Y4MgZnS8 (space group F-43m) / r2SCAN (remark: doubtful: it includes the strain energy of another functional's geometry) / enthalpy of mixing ΔH_mix from the Fd-3m end members Y2ZnS4 and Y2MgS4: 1.395 meV/atom